| crystal | space group | case | theory | remark | A_iso(¹⁷⁷Hf) [MHz] | ¹⁷⁷Hf anisotropic hyperfine parameter b (A∥ = a + 2b) [MHz] |
|---|---|---|---|---|---|---|
| HfO2 | Pca21 | F on O's site next to F on O's site, charge +1, spin 1/2, on the O site with 3 Hf at a mean 2.10 Å and the O site with 3 Hf at a mean 2.10 Å, about C1 symmetry, nucleus: Hf with 5 O at 2.05 to 2.31 Å and 2 F at 2.17 to 2.31 Å, with the most spin | HSE06 | hardly checked against measurements for such a metal; this charge is never the stable one; the electron may be partly the host's own; the orbital term is left out, and may be large; the isotropic part lacks core polarization | -16.5 | 7.57 |